First-principles data

wurtzite gallium mononitride, Mn incorporated on the Ga sublattice next to Zn incorporated on the Ga sublattice (MnGa–ZnGa), charge 0, spin 3/2, about Cs symmetry, nucleus: Mn with 4 N at 1.81 to 1.94 Å, part of the defect and with the most spin
functional: PBEsol on HSE06 geometries
remark: not checked against measurements
⁵⁵Mn quadrupole coupling constant CQ: 66.2 MHz